Simulation summary

- CdI2-type cobalt(II) bromide: rVV10 volume 24.6 A^3/atom
- CdSiN2 (space group P-6m2): LDA average DOS within approximately ±0.2 eV of the Fermi level 0.477 states/eV per atom, ⟨v_F⟩ 3.854 10⁵ m/s
- In3GaTe4 (space group P3m1): revPBE+D3(BJ) (remark: doubtful: it includes the strain energy of another functional's geometry) E_form -0.23 eV atom⁻¹
- orthorhombic LiCrNbO4 (space group Imma, No. 74): LDA (remark: doubtful) average DOS within approximately ±0.4 eV of the Fermi level 0.254 states/eV per atom, spin polarization ratio near the Fermi energy -35.88 %